Calculated properties

DFT-HSE06 predicts that Rh replacing Zr in monoclinic ZrO2 (charge 0, spin 1/2, about C1 symmetry, nucleus: Zr with 7 O at 2.07 to 2.27 Å, 3.61 Å from the atom with the most spin) (remark: hardly checked against measurements for such a metal; the isotropic part is numerically unsure by about 3 MHz; the isotropic part lacks core polarization) has a smallest-magnitude principal value of the ⁹¹Zr hyperfine tensor of -2.69 MHz, an A(⁹¹Zr) principal value (middle in magnitude) of -2.80 MHz and a ⁹¹Zr hyperfine interaction tensor eigenvalue of greatest magnitude of -5.87 MHz.